Simulation summary

WC gives HfZr5VSb2 in Amm2 (remark: doubtful: it includes the strain energy of another functional's geometry) a ΔE_mix vs. P-62m Zr6VSb2 and P-62m Hf6VSb2 of 11.19 meV atom⁻¹.